HSE06 on r²SCAN+rVV10 geometries gives an unsupported 6-cation-layer Hf0.5Zr0.5O2 (100) slab cleaved from the centrosymmetric orthorhombic Pbcn phase (indexed using lattice parameters 4.9, 5.7 and 5.2 Å, alternating planes of hafnium and zirconium, uptake of 2 H2O per 30 Å² cell on each face) (remark: the same calculation in r2SCAN+rVV10 missed its lab check; the bare film is only metastable) a total-energy change on adsorption per H2O added to the pristine slab (negative if stabilizing) of -1.738 eV.
LDA on r²SCAN+rVV10 geometries gives a free-standing (112) film of 8 cation layers cut from tetragonal (P42/nmc) HfO2 (indexed on a 3.6 × 3.6 × 5.2 Å cell, with 3 × (O replaced by NH) on each face per 36 Å² cell) (remark: not checked against measurements; the bare film is only metastable) an energy per O-to-NH exchange on the clean film by reaction with NH3 and loss of H2O (products minus reactants) of 0.754 eV.
one-shot HSE06 on r²SCAN+rVV10 orbitals and geometries predicts that an unsupported 8-cation-layer (101) slab cleaved from ferroelectric o-ZrO2 (Pca21) (Ps along c, 1 × (F⁻ on the + face, H⁺ on the − face) adsorbed per cell of area 37 Å²) (remark: not checked against measurements; the bare film is only metastable) has a reaction energy ΔE per +/− charge pair deposited on the surfaces of the adsorbate-free slab, with HF as reactant (negative if downhill) of -3.413 eV.